C54 TiGe2 / r²SCAN / average DOS within approximately ±0.2 eV of the Fermi level: 0.335 states/eV per atom
NiAl3 in P21/m, (010) surface, 4.3 Å film / GGA-PBEsol (remark: doubtful) / average DOS within approximately ±0.2 eV of the Fermi level: 0.543 states/eV per atom
trigonal PtPdNi2Si2 in No. 156, (11-20) surface plane, d_slab = 5.8 Å / DFT-LDA / average DOS within approximately ±0.2 eV of the Fermi level: 0.528 states/eV per atom
Ag, film, in (111) orientation,, thickness of about 12 Å, with substitution of the outermost Ag by Au / PW91 / average DOS within approximately ±0.2 eV of the Fermi level: 0.289 states/eV per atom
L11 NiCu in R-3m / PW91 (remark: doubtful) / average DOS within approximately ±0.2 eV of the Fermi level: 0.828 states/eV per atom / spin polarization ratio near the Fermi energy: -23.22 %
fcc Ca in Fm-3m, (110) surface, 9.8 Å film / GGA-PBE / average DOS within approximately ±0.2 eV of the Fermi level: 1.380 states/eV per atom
CsCl-type CoTi / r²SCAN / average DOS within approximately ±0.2 eV of the Fermi level: 0.606 states/eV per atom / ⟨vF⟩: 4.130 10⁵ m/s / spin polarization ratio near the Fermi energy: 67.08 % / largest on-site spin moment: 1.398 μ_B
Mo in Im-3m, (001) surface, 7.8 Å film / r²SCAN / average DOS within approximately ±0.2 eV of the Fermi level: 1.308 states/eV per atom
orthorhombic W3Mo2 in No. 69, (0 1 0) surface plane, d_slab = 9.0 Å / r²SCAN / average DOS within approximately ±0.2 eV of the Fermi level: 0.790 states/eV per atom
B33 ZrNi in Cmcm, (110) surface, 12.5 Å film / GGA-PBEsol / average DOS within approximately ±0.2 eV of the Fermi level: 0.843 states/eV per atom
trigonal HfTaNbC3 in No. 156 / r²SCAN / average DOS within approximately ±0.2 eV of the Fermi level: 0.260 states/eV per atom
hexagonal SnGe in No. 194 / r²SCAN+SOC / average DOS within approximately ±0.2 eV of the Fermi level: 0.483 states/eV per atom / ⟨vF⟩: 11.19 10⁵ m/s
MnFeB2, (100) film, about 7 Å thick (on the ordered crystal's own axes), with V for the outermost Fe / GGA-PBEsol / average DOS within approximately ±0.2 eV of the Fermi level: 0.689 states/eV per atom / spin polarization ratio near the Fermi energy: 6.00 % / largest on-site spin moment: 2.454 μ_B
CoNiSi4 in P4/mmm, (101) surface, 12.4 Å film / PW91 / average DOS within approximately ±0.2 eV of the Fermi level: 0.274 states/eV per atom
ScTaGaAl, film, in (110) orientation,, ~7 Å thick, indexed on the ordered crystal's axes / DFT-LDA / average DOS within approximately ±0.2 eV of the Fermi level: 0.968 states/eV per atom
monoclinic PtNiGe2 in No. 11, (0 1 0) surface plane, d_slab = 7.2 Å / DFT-LDA / average DOS within approximately ±0.2 eV of the Fermi level: 0.495 states/eV per atom
hexagonal HfZrN2 in No. 187 / DFT-LDA / average DOS within approximately ±0.2 eV of the Fermi level: 0.256 states/eV per atom / ⟨vF⟩: 6.397 10⁵ m/s / G_VRH: 176.3 GPa / isotropic Young's modulus in the Voigt–Reuss–Hill (VRH) scheme: 439.8 GPa / elastic stiffness c11: 553.7 GPa / elastic stiffness c12: 160.4 GPa
PtPd3Ni2Si3 in Amm2 / GGA-PBEsol / average DOS within approximately ±0.2 eV of the Fermi level: 0.217 states/eV per atom / G_VRH: 68.19 GPa / isotropic Young's modulus in the Voigt–Reuss–Hill (VRH) scheme: 184.7 GPa / isotropic Poisson ratio (VRH): 0.354 / longitudinal sound velocity vl (polycrystalline): 5.452 km/s / polycrystalline transverse sound velocity: 2.588 km/s
Ni in Fm-3m, (001) surface, 5.3 Å film / GGA-PBEsol / average DOS within approximately ±0.2 eV of the Fermi level: 1.690 states/eV per atom / spin polarization ratio near the Fermi energy: -78.28 % / largest on-site spin moment: 0.780 μ_B
Ni3Sn in Pmmn, (100) surface, 6.3 Å film / GGA-PBEsol (remark: doubtful) / average DOS within approximately ±0.2 eV of the Fermi level: 1.159 states/eV per atom
Nb2WCN2 in P3m1, (11-20) surface, 7.4 Å film / GGA-PBE / average DOS within approximately ±0.2 eV of the Fermi level: 0.565 states/eV per atom
orthorhombic TaWSi4 in No. 65, (1 0 0) surface plane, d_slab = 6.9 Å / GGA-PBEsol / average DOS within approximately ±0.2 eV of the Fermi level: 0.720 states/eV per atom
RuPdZnPb in P4mm / rev-vdW-DF2 / average DOS within approximately ±0.2 eV of the Fermi level: 0.423 states/eV per atom / ⟨vF⟩: 4.922 10⁵ m/s
monoclinic Cu4Al3 in No. 12, (1 0 0) surface plane, d_slab = 8.4 Å / r²SCAN / average DOS within approximately ±0.2 eV of the Fermi level: 0.302 states/eV per atom